Crystal	Symmetry	Case	Theory	Remark	Near-Fermi-level density of states (DOS, window half-width ≈ 0.4 eV) [states/eV per atom]
C10H6Br2AgI4N2	P-1	at 3 GPa	HSE06+D3(BJ)	doubtful: the average over energy may be far from the value at the Fermi level itself, and can even change the other way	0.114